| formula | case | functional | remark | defect-induced Ti 2p core-level binding-energy shift without final-state effects, for an individual atom 2.0 Å from the defect centre [eV] | defect-induced Ti 2p core-level binding-energy shift without final-state effects, for an individual atom 2.1 Å from the defect centre [eV] | defect-induced ΔE_B(Al 2p) (initial state, one atom 2.1 Å from the defect center, lower of 2 distinct values there) [eV] | initial-state ΔBE(Al 2p) due to the defect (single atom, higher ΔBE of 2 site types 2.1 Å from defect center) [eV] | defect-induced Ti 2p core-level binding-energy shift without final-state effects, for an individual atom 2.3 Å from the defect centre [eV] | defect-induced Hf 4f core-level binding-energy shift without final-state effects, for an individual atom 2.3 Å from the defect centre [eV] |
|---|---|---|---|---|---|---|---|---|---|
| amorphous HfO2 sandwiched between Ti3AlC(001) electrodes | interstitial N (0.3 Å outside the electrode's outer plane; nearest its centre are N at 0.0 Å, Ti at 2.0 Å and Ti at 2.1 Å) in a stack | PBEsol on r²SCAN geometries | atoms' shifts narrowly missed their lab check; one small model of the interface; the stack's own moments are left out | 0.10 | 0.00 | 0.24 | 0.30 | 0.02 | 0.10 |